DFT results

formula & space group & case & theory & remark & result \\
\hline
(001)-oriented rock-salt InN surface & Fm3̄m & 11.6 Å thick film & revPBE & doubtful & workfunction 4.0 eV \\
BaSnS2 & P21/c & (010) surface, 18.0 Å film & r2SCAN & - & ionization energy 3.8 eV \\